Computed values

Calculations on the Si→B substitution at the coincident-site-lattice interface of C54 TiSi2(001) and body-centered cubic Ta(110) (most stable site, one solute atom per 1.18 nm², matched at 6:15 surface cells, rotated by 10.7°, Ta strained by 1.6% and 0.2%, with a the shortest axis and c the longest) with r2SCAN (remark: an idealized interface, with no sites tried inside the Ta) yield a solute-to-nearest-Si distance for the B solute of 2.07 Å, a solute-to-nearest-Ti distance for the B solute of 2.39 Å, a solute-to-nearest-Ta distance for the B solute of 2.42 Å, a Bader charge of solute B of -1.61 e and a Voronoi volume of the B solute of 10.6 Å³.